DFT results

reaction chd* → cyclo[CH2CHCHCHCHCH]* + H* on Rh(111) precovered with 1.9 (MeCp) per nm², 1.57 nm² cell, chd: 1,3-cyclohexadiene; harmonic transition-state theory on RPBE//rev-vdW-DF2 (remark: the saddle is mainly another motion than the bond's breaking; may be too fast, as any rise to the separated fragments isn't counted); log10 of the forward rate constant in s⁻¹ at 200 °C: 9.1; log10 of the forward rate constant in s⁻¹ at 300 °C: 9.8; log10 of the forward rate constant in s⁻¹ at 400 °C: 10.3